formula & space group & system & method & result \\
\hline
C14H12Cl6Si2 & P-1 & +1.5% biaxial strain in the (001) plane, other dimensions held & rVV10 & strain energy per atom 0.389 meV atom⁻¹; mean biaxial stress (tension positive) 0.405 GPa \\
Sc$_{6}$AsS$_{4}$ & Cmcm & - & HSEsol & theoretical bandgap energy 0.0 eV \\
Hg$_{2}$MgZnSe$_{4}$ & Aem2 & - & HSE & density 6.213 g cm⁻³; ⟨d$_{NN}$⟩ 2.537 angstrom; lattice parameter a 8.472 angstrom; cell parameter along the b axis 8.501 angstrom; unit-cell parameter c 11.97 angstrom \\
Hg2Cd4SeSTe4 & C222 & - & r²SCAN & E$_{f}$ -0.5 eV per atom \\